Calculated properties

We ran DD-RSH-CAM on SrZrSbPO8 in #8 (fixed SrZrSbAsO8 cell) and found that its computed bandgap energy is 6.98 eV.